Computed values

crystal & symmetry & theory & remark & direct-transition absorption onset at α = 1 × 10⁴ cm⁻¹ [eV] & calculated onset–gap separation (E_onset − E_gap) [eV] & direct-transition absorption onset at α = 10 × 10⁴ cm⁻¹ [eV] & direct optical absorption coefficient α at λ = 589 nm [per μm] & photovoltaic efficiency limit of a 0.5 μm film from direct optical transitions [%] \\
\hline
Li4Ho3YS8 & R-3m & r2SCAN shifted to the HSE06 gap & 4f levels left out & 3.89 & 1.01 & 3.95 & 0.00 & 0.1 \\
Ac(NO3)(OH)2 & P21 & r2SCAN+rVV10 shifted to the HSE06 gap & - & 5.29 & 0.14 & 5.94 & 0.00 & 0.0 \\
Ba4PbBr10 & Immm & r2SCAN+rVV10 shifted to the HSE06 gap & - & 4.70 & 0.12 & 4.91 & 0.00 & 0.0 \\
LaZnB5O10 & P21/c & r2SCAN shifted to the HSE06 gap & - & 7.30 & 0.12 & 7.62 & 0.00 & 0.0 \\
CsYGeI6 & P312 & r2SCAN+rVV10 shifted to the HSE06 gap & - & 3.79 & 0.01 & 3.80 & 0.00 & 0.3 \\
RbNaPuO3 & P2_1/m & r2SCAN shifted to the HSE06 gap & - & 3.24 & 0.06 & 4.10 & 0.00 & 2.1 \\
K3MnO3 & P2_1/c & r2SCAN+U shifted to the HSE06 gap & - & 3.23 & 0.08 & 3.39 & 0.00 & 2.5 \\
AcGaZrO5 & C2/c & r2SCAN shifted to the HSE06 gap & - & 5.72 & 0.13 & 6.49 & 0.00 & 0.0 \\
C28H38Cl2Cu2N2P2PtS2 & P-1 & r2SCAN+rVV10 shifted to the HSE06 gap & - & 3.44 & 0.10 & 3.44 & 0.00 & 1.5 \\
Ba2EuAlO5 & P2_1 & r2SCAN shifted to the HSE06 gap & - & 3.58 & 0.01 & 3.60 & 0.00 & 0.9 \\
TaNb3V4O20 & Pm & r2SCAN shifted to the HSE06 gap & - & 3.72 & 0.39 & 4.04 & 0.00 & 0.8 \\
C20H28N8Na2NiO6 & P-1 & r2SCAN+rVV10 shifted to the HSE06 gap & - & 4.52 & 0.22 & 4.57 & 0.00 & 0.0 \\
RbKThCl6 & P-31c & r2SCAN+rVV10 shifted to the HSE06 gap & - & 6.91 & 0.17 & 6.95 & 0.00 & 0.0 \\
Ti3W(PO4)6 & R3 & r2SCAN shifted to the HSE06 gap & - & 3.99 & 0.04 & 4.33 & 0.00 & 0.0 \\
MnTaO5 & Pnma & r2SCAN+U shifted to the HSE06 gap & - & 2.95 & 0.09 & 3.09 & 0.00 & 5.2 \\
(H3O)Br·2H2O & P1 & r2SCAN+rVV10 shifted to the HSE06 gap & - & 5.44 & 0.10 & 6.49 & 0.00 & 0.0 \\
Ba2PrPaS6 & P2_1/c & r2SCAN+rVV10 shifted to the HSE06 gap & 4f levels left out & 3.21 & 0.06 & 3.35 & 0.00 & 2.8 \\
Mn(HSO4)2 & P21/c & r2SCAN+U shifted to the HSE06 gap & - & 6.75 & 0.39 & 8.15 & 0.00 & 0.0 \\
NH4Ho(SO4)2·H2O & P2_1/c & r2SCAN shifted to the HSE06 gap & 4f levels left out & 7.99 & 0.40 & 8.42 & 0.00 & 0.0 \\
ordered Sr0.5Ca0.5Br2 & P2/m & r2SCAN+rVV10 shifted to the HSE06 gap & - & 5.87 & 0.32 & 6.32 & 0.00 & 0.0 \\
PbAs2O6 & P-31m & r2SCAN shifted to the HSE06 gap & - & 4.28 & 0.42 & 5.07 & 0.00 & 0.0 \\
SrAgAlF6 & P-31c & r2SCAN shifted to the HSE06 gap & - & 5.91 & 0.83 & 8.22 & 0.00 & 0.0 \\
MgMn2F6 & R-3 & r2SCAN+U shifted to the HSE06 gap & - & 6.32 & 1.29 & 9.10 & 0.00 & 0.0 \\
KOCN & Ima2 & r2SCAN shifted to the HSE06 gap & - & 7.15 & 0.79 & 8.01 & 0.00 & 0.0 \\
NaCd2AlS4 & I-42m & r2SCAN shifted to the HSE06 gap & - & 3.23 & 0.16 & 4.17 & 0.00 & 2.7 \\
SrMn(SO4)2 & R-3 & r2SCAN+U shifted to the HSE06 gap & - & 7.60 & 1.31 & 8.06 & 0.00 & 0.0 \\
Be2CoBr6 & C2/c & r2SCAN+U+rVV10 shifted to the HSE06 gap & - & 3.97 & 0.01 & 6.45 & 0.00 & 0.0 \\
Rb3VF6 & C2/m & r2SCAN+U shifted to the HSE06 gap & - & 7.58 & 3.87 & 7.63 & 0.00 & 0.1 \\
LiTaO3 & Pnma & r2SCAN shifted to the HSE06 gap & - & 4.93 & 0.66 & 5.49 & 0.00 & 0.0 \\
Zn3PI3 & Pm & r2SCAN+rVV10 shifted to the HSE06 gap & - & 3.12 & 0.05 & 3.93 & 0.00 & 3.3 \\
Bi2GaTaO7 & Imma & r2SCAN shifted to the HSE06 gap + SOC & - & 3.16 & 0.42 & 3.68 & 0.00 & 3.1 \\
Rb4Cl3F & Cmmm & r2SCAN+rVV10 shifted to the HSE06 gap & - & 6.25 & 0.14 & 7.34 & 0.00 & 0.0 \\